When the reaction O-[C3H9Si]* + Hf(OiPr)4 → O-Hf(OiPr)3* + [C3H9Si]OiPr (Hf(OiPr)4 = tetraisopropoxohafnium) at a full inhibitor layer of (dimethylamino)trimethylsilane (bound by SiMe3(NMe2) + H* → SiC3H9* + C2H7N; 2.5 per nm²), less one molecule per cell, on amorphous HfO2 surface bearing 6.7 OH groups per nm² (1.19 nm² of surface per supercell) is calculated with rev-vdW-DF2//r2SCAN+rVV10 (remark: not checked against measurements; one patch of a glass that a learned potential made), the ΔE, separated reactants → adsorbed products is -1.50 eV and the reaction energy from the separated reactants to the separated products is -1.02 eV.
We ran transition-state theory on optB88-vdW//r2SCAN+rVV10 on tricarbonyl(trimethylenemethane)ruthenium adsorbed on a full inhibitor layer of acetone (bound by acetone → C3H5O* + ½ H2; 3.4 per nm²) on clean (100) surface of TiN (1.78 nm² of surface per supercell) (remark: not checked against measurements; its electronic state is in doubt; with estimated vibrations) and found that its log10 k_des (k_des in s⁻¹) for desorption of the intact molecule at 150 °C is 11.2 and its log10 k_des (k_des in s⁻¹) for desorption of the intact molecule at 250 °C is 12.8.